Computed values

Formula & Space group & Theory & Static refractive index n(0) & ε$_{∞}$ & Optical constant n at 589 nm & Long-wavelength birefringence & Birefringence at a wavelength of 589 nm & Direct absorption onset at α = 1 μm⁻¹ [eV] \\
\hline
Zr3TiS8 & R-3m & r2SCAN+rVV10 shifted to the HSE06 gap & 2.98 & 8.91 & 3.84 & 0.536 & 1.045 & 1.65 \\